compound; symmetry; system; method; remark; result
CuS (0001) grown on cubic TaN (100); -; -; r2SCAN+rVV10; -; shortest distance across 2.05 Å
R-3m RbLaS2(10-14) on F-43m ZrCoBi(110); -; -; r2SCAN+rVV10; -; "work of separation 0.902 J/m²; shortest distance across 2.40 Å; interface dipole -1.23 eV"
Re (0001) grown on CaCrO4 (100); -; -; r2SCAN+rVV10; this method failed a lab check: work of separation; work of separation 1.66 J/m²
Mo(110) on HfC(110) (rock salt structure); -; -; r2SCAN+rVV10; -; "work of separation 4.91 J/m²; work of adhesion (at most twice the metal's surface energy) 4.91 J/m²; contact angle 62.8 degrees; spacing 1.78 Å"
NaCl (110) grown on LaGaO3 (100); -; -; r2SCAN+rVV10; -; "work of separation 0.964 J/m²; shortest distance across 2.30 Å; interface dipole -0.185 eV"
NbAs2 (10-1) grown on Xe (100); -; -; r2SCAN+rVV10; -; "shortest distance across 3.87 Å; interface dipole 0.266 eV"
Nb3Sn (100) grown on BeO (10-10); -; -; r2SCAN+rVV10; -; "shortest distance across 2.08 Å; interface dipole 0.493 eV"
PtCoO2 (0001) grown on Hf3Si2 (100); -; -; r2SCAN+rVV10; -; "work of separation 6.63 J/m²; shortest distance across 2.33 Å; contact potential 1.87 eV"
Mg3WO6; P21/c; -; r²SCAN; -; theoretical band gap 3.6 eV
Sr (10-10) grown on cubic TaN (100), coincidence cell 2; -; -; r2SCAN+rVV10; -; "work of separation 1.17 J/m²; shortest distance across 2.55 Å; contact potential -0.449 eV"
I4/mcm TlInSe2(100) on F-43m ZnSe(111)A; -; -; r2SCAN+rVV10; -; "work of separation 0.680 J/m²; shortest distance across 2.41 Å; interface dipole 0.651 eV"
HfSi2 on AlP(110); -; -; r²SCAN; -; interface energy 0.843 J/m²
InTe (100) grown on DyH2 (110), coincidence cell 4; -; -; r2SCAN+rVV10; -; "work of separation 1.38 J/m²; shortest distance across 2.95 Å; contact potential 2.68 eV"
I-42m Ag2BaGeS4(001) on Pmn21 Ag3PS4(100); -; -; r2SCAN+rVV10; -; "work of separation 0.620 J/m²; shortest distance across 2.54 Å; interface dipole -0.108 eV"
hexagonal Cd3Rh2Y3; P-62m, hexagonal; partner: Mg(0001), face: (1 0 0); r2SCAN+rVV10; -; "work of adhesion to Mg(0001) by r2SCAN+rVV10 1.86 J/m²; wetting ratio with Mg(0001) by r2SCAN+rVV10 1.316"
ZnPtF6 (01-12) grown on AlN (11-20); -; -; r2SCAN+rVV10; -; "work of separation 1.40 J/m²; shortest distance across 1.82 Å; interface dipole 1.77 eV"
TbHg (110) grown on InGaAs2 (100) [zincblende (110)], coincidence cell 2; -; -; r2SCAN+rVV10; -; "shortest distance across 2.81 Å; interface dipole -0.534 eV"
PtSeTe on BiOBr; -; -; r2SCAN+rVV10; unreliable, as it has next to no gap; "binding energy 12.2 meV/Å²; spacing 3.70 Å; interface dipole 0.0106 eV"
triclinic Ga4Ba3O9; P-1, triclinic; -; HSE06; -; theoretical band gap 4.7 eV
Re contact on ZnTe (110); -; -; r²SCAN; -; interface energy 1.71 J/m²
SrCa2O3; P-3m1; -; HSE06 with spin-orbit coupling where it matters, at 300 K; -; density-of-states mass of the electrons in HSE06 1.26 mₑ
Si0.15625Ge0.75Sn0.09375/Ge on Si0.875Sn0.125(110); -; -; HSE06 + SOC; -; "electron barrier from the first layer into the second 0.0750 eV; hole barrier from the first layer into the second 0.0701 eV; theoretical first layer's gap 0.457 eV; theoretical second layer's gap 0.602 eV"
SnSe2 (0001)/TaVO5 (100) interface; -; -; r2SCAN+rVV10 with HSE06 band edges; -; "valence offset (film less substrate) 2.93 eV; conduction offset (film less substrate) 0.703 eV"
rock-salt TiN; Fm-3m; partner: GaN(10-10), face: (1 1 1); r²SCAN; -; work of adhesion to GaN(10−10) by r2SCAN 2.44 J/m²